DFT results

Pb2ZnSn2S5 (R-3m) by GGA-PBEsol → formation energy -0.48 eV per atom
Ag3AsSe4 (P-43m) by GGA-PBEsol → formation energy 0.01 eV per atom
LaYOs2Ge2Si4 (Amm2) by HSE → volume 18.2 Å³ per atom
LaYCo2 (Amm2) by r²SCAN → calculated band gap 0.00 eV
HfTa2WO10 (P4), fixed HfV2WO10 cell by mBEEF → calculated band gap 1.99 eV
V2Ni2PtPd (Pmm2), -1% biaxial strain in the (100) plane by r²SCAN → density of states within about 0.2 eV of the Fermi level 0.805 states/eV per atom, energy relative to the unstrained cell 3.181 meV/atom, mean in-plane stress, positive in tension -3.996 GPa
Li3SbS4 (P-43m), -0.5% (001) biaxial strain by r²SCAN → static dielectric constant 6.5
Sr2NiCuSb2 (P-6m2) by HSE (remark: without LO-TO splitting) → highest zone-center phonon frequency 205 cm⁻¹
Ge4RuP4 (P1), -1.5% (001) biaxial strain by GGA-PBEsol → energy relative to the unstrained cell 5.676 meV/atom, mean in-plane stress, positive in tension -3.443 GPa
SbTeO (I4/mmm) by LDA (remark: doubtful: it includes the strain energy of another functional's geometry) → formation energy -0.71 eV per atom
ordered GeS0.25Te0.75 (C2/m) by PET-OMat-S (machine-learned potential) (remark: without LO-TO splitting) → highest zone-center phonon frequency 164 cm⁻¹
brownmillerite-type Sr2In2O5, +0.8% [100] uniaxial strain by r²SCAN → lowest optical phonon at the zone centre (negative if imaginary) 67.65 cm⁻¹, mean electronic relative permittivity 3.861, long-wavelength refractive index (mean over directions) 1.965
CaAgIn5 (P4/mmm) by r2SCAN+SOC → density of states within about 0.2 eV of the Fermi level 0.388 states/eV per atom
Nb2O2IBr3 (P1), +2% uniaxial strain along [010] by CHGNet 0.3.0+D3(BJ) (machine-learned potential) → volume 23.7 Å³ per atom
Ca4AsP11 (P1) by r²SCAN → lowest optical phonon at the zone centre (negative if imaginary) 61.63 cm⁻¹
AgLaRu2Ge2 (P4mm) by GGA-PBEsol → density of states within about 0.2 eV of the Fermi level 0.321 states/eV per atom, shear modulus (Hill average) 27.72 GPa, Young's modulus (Hill average) 76.76 GPa, elastic constant C11 194.0 GPa, elastic constant C12 76.10 GPa, elastic constant C13 70.48 GPa